Computed values

According to DFT-r2SCAN, Al4Ca2Sr (#71) has a formation enthalpy of -0.25 eV per atom.

According to r2SCAN+rVV10, ScTlGeBr6 (#149) has a Br quadrupolar coupling magnitude of 112 MHz and a highest pure quadrupole resonance frequency of bromine of 56.9 MHz.

According to DFT-r2SCAN, La2Al2Ge2C (C2/m) has an average partial charge on lanthanum by Bader partitioning of 1.59 e, an average partial charge on aluminum by Bader partitioning of 1.90 e, an average partial charge on germanium by Bader partitioning of -2.22 e and an average partial charge on carbon by Bader partitioning of -2.56 e.

At the r2SCAN+rVV10 level, GaY3Te2 (#71) shows an unscreened intraband plasma energy of 2.23 eV, a minimum principal-axis bare plasma energy ħω_p,min of 1.74 eV, a lowest bulk plasmon energy of 14.96 eV, a solar absorptivity of the opaque material of 59 %, a luminous transmittance T_lum for a 10 nm thin film of 45 % and a bandwidth of hyperbolic dispersion of 0.00 eV.

According to DFT-r2SCAN, MgPdP (P-62m) has a Drude plasma energy ħΩ_p of 3.69 eV, an rms band velocity at the Fermi level of 3.75 ×10⁵ m/s, a λ × ρ0 of 15.7 ×10⁻¹⁶ Ω m², a ħω_p,min of 3.20 eV, a largest principal value of ωp of 4.52 eV and a figure of merit ρλ along the optimal transport axis of 12.5 ×10⁻¹⁶ Ω m².

At the r2SCAN+U+rVV10 level, TiMgKBr6 (#9) shows a calculated direct band gap of 1.71 eV.

At the DFT-r2SCAN level, Co6MgGe6 (#71) shows a Drude plasma energy ħΩ_p of 3.72 eV, an rms band velocity at the Fermi level of 4.69 ×10⁵ m/s, a λ × ρ0 of 18.6 ×10⁻¹⁶ Ω m², a ħω_p,min of 1.83 eV, a largest principal value of ωp of 5.88 eV and a figure of merit ρλ along the optimal transport axis of 7.84 ×10⁻¹⁶ Ω m².

At the DFT-r2SCAN level, AuNi4Zr (#216) shows a formation enthalpy of -0.43 eV per atom.